Simulation summary

WSi2 (space group I4/mmm), Ag migration by the interstitial mechanism; RPBE on r2SCAN geometries (remark: not checked against measurements); E_m in the (001) plane 2.57 eV; upper-bound activation energy for migration in three dimensions 3.15 eV
metallic rhodium (space group Fm-3m, No. 225), vacancy-mediated tungsten diffusion, substituting for Rh, as a complex with a vacant Rh site; r²SCAN (remark: not checked against measurements); E_m (3D) 2.27 eV; maximum saddle-point energy of the dopant-moving jumps, with the lowest dopant–vacancy pair as zero 2.27 eV; solute–vacancy binding enthalpy at 0 K (positive when the pair is bound) -0.06 eV
self-adatom on bcc W(111), bulk-truncated surface; RPBE (remark: the same calculation in r2SCAN missed its lab check; this ideal face wouldn't be stable in equilibrium); migration energy 2.41 eV; activation energy of diffusion, formation plus migration 2.56 eV
tungsten mononitride (space group Pm-3m, No. 221), silver hopping between interstitial positions; PBEsol on r2SCAN geometries (remark: not checked against measurements); E_m (3D) 4.06 eV; solution energy at the highest saddle point, relative to bulk Ag 8.72 eV; true interstitial energy above the ground-state configuration on a host lattice site 0.86 eV; migration barrier for purely interstitial diffusion, without occupying a host lattice site 3.20 eV
4H-carborundum, arsenic–vacancy pair moving on the silicon sublattice, path: the lowest for long-range travel, charge +1; r²SCAN (remark: a change of spin could lower the barrier; not checked against measurements); migration energy 5.65 eV
MoSi2 (space group I4/mmm), Mo migration by the vacancy mechanism, self-diffusion; RPBE on r2SCAN geometries (remark: not checked against measurements; a structure wasn't relaxed in its final electronic state; activation energies built on it missed their lab check); E_m in the (001) plane 5.95 eV; upper-bound activation energy for migration in three dimensions 8.48 eV
α-quartz SiO2 (space group P3221), Ca migration by the interstitial mechanism, path: the lowest for long-range travel along one line, charge +2; r²SCAN (remark: not checked against measurements); migration energy 0.17 eV; pressure derivative of the migration barrier, dE_m/dP 2.5 Å^3; rate of change of the diffusion barrier with equibiaxial tensile strain in the (001) plane -27 meV/%; smallest signed change in migration barrier per unit tensile strain over all orientations, uniaxial stress along [100] -58 meV/%; maximum strain derivative of the migration barrier over orientations, uniaxial stress along [100] (tensile strain positive) 14 meV/%
fluorite calcium difluoride, copper–vacancy pair moving on the calcium sublattice, path: the lowest for long-range travel, charge -2; HSE (remark: not checked against measurements); migration energy 1.72 eV